Calculated properties

We ran r2SCAN on Zr4IrPt in P4/mcc, #124 and found that its energy width ΔE of the hyperbolic window is 0.00 eV and its mean imaginary part of the interband dielectric function from 800 to 2500 nm is 54. When GdTlPo2 in R-3m, #166 is calculated with r2SCAN+rVV10, the EFG V_zz (Po) is 8.71 ×10²¹ V/m² and the quadrupole asymmetry parameter for polonium is 0.01. When Ca6CoN5 in P63/mcm, #193 is calculated with r2SCAN, the in-plane (ab) electron effective mass is 27 m0 and the m_e* along c is 23 m0. We ran r2SCAN+U on Cd(VO)2(PO4)2 in P21/c, #14 and found that its nearest-neighbour bond length d(P–O) is 1.52 Å, its nearest-neighbour bond length d(V–O) is 1.61 Å and its nearest-neighbour bond length d(Cd–O) is 2.22 Å. When Be2(AsO4)(OH)·2H2O in P21/c, #14 is calculated with r2SCAN+rVV10 shifted to the HSE06 gap, the principal index of refraction at λ = 589 nm with vibration direction 20° from c is 1.53, the real part of the refractive index for E ∥ b at 589 nm is 1.55 and the refractive index at 589 nm in a direction 47° from the a axis is 1.56. When Mn2Co4Sn2C in I4/mmm, #139 is calculated with r2SCAN, the EFG V_zz (Mn) is -6.10 ×10²¹ V/m², the quadrupole asymmetry parameter for manganese is 0.00, the abs(C_Q) for Mn is 48.7 MHz, the highest ν_NQR(Mn) is 14.6 MHz, the EFG V_zz (Co) is -2.84 ×10²¹ V/m² and the quadrupole asymmetry parameter for cobalt is 0.84. When Ca3CoGa3 in C2/m, #12 is calculated with r2SCAN, the largest on-site spin moment (sphere-integrated) is 1.56 Bohr magnetons. We ran r2SCAN+rVV10 shifted to the HSE06 gap on C12H20OS4 in P-1, #2 and found that its direct absorption onset at α = 1 μm⁻¹ is 4.35 eV, its calculated offset of the absorption onset above the band gap is 0.44 eV, its direct absorption onset at α = 10 μm⁻¹ is 4.78 eV, its direct absorption coefficient at 589 nm is 0.00 per μm and its ideal solar cell efficiency for a 0.5 μm thick absorber with direct absorption only is 0.0 %. We ran r2SCAN on YbCr2Si2 in I4/mmm, #139 (remark: metallic, and in good metals electrons carry most of the heat) and found that its Pugh's ductility index (B/G) is 1.38, its v_l is 5.14 km s⁻¹, its shear wave velocity is 3.12 km s⁻¹, its Debye-averaged speed of sound is 3.44 km s⁻¹, its θ_Debye is 399 K and its minimum lattice thermal conductivity is 0.96 W/(m K). When MoN2 in P-6m2, #187 is calculated with r2SCAN shifted to the HSE06 gap, the n_⊥c (λ = 589 nm) is 4.46 and the real part of the refractive index for E ∥ c at 589 nm is 3.98. We ran HSE06 on Rb2Co3F8 in C2/m, #12 and found that its size of the largest magnetic moment inside any cobalt atomic sphere is 2.65 Bohr magnetons. When PuSi in Pnma is calculated with r2SCAN, the Si–Si nearest-neighbor distance is 2.42 Å and the nearest-neighbour bond length d(Pu–Si) is 3.01 Å. When Sc3C2 in R-3m is calculated with r2SCAN+rVV10, the plasma frequency ω_p is 2.03 eV, the Fermi velocity v_F (rms) is 3.16 ×10⁵ m/s, the ρλ is 38.7 ×10⁻¹⁶ Ω m², the smallest principal plasma frequency is 0.28 eV, the maximum Drude plasma frequency is 2.48 eV and the ρ × λ (best axis) is 26.0 ×10⁻¹⁶ Ω m². When Y2Pt4AlSi3 in P-4m2, #115 is calculated with r2SCAN, the mean net atomic charge of Y from Bader analysis is 1.82 e, the mean net atomic charge of Pt from Bader analysis is -2.03 e, the mean net atomic charge of Al from Bader analysis is 2.00 e and the mean net atomic charge of Si from Bader analysis is 0.82 e. When LiBa4Pa3S12 in Im-3m, #229 is calculated with HSE06, the calculated electronic band gap E_g with SOC included is 2.49 eV. We ran r2SCAN on La2RhIrSn4 in Amm2, #38 and found that its mean La Bader volume is 24.1 Å^3, its mean Rh Bader volume is 22.9 Å^3, its mean Ir Bader volume is 26.1 Å^3 and its mean Sn Bader volume is 25.7 Å^3.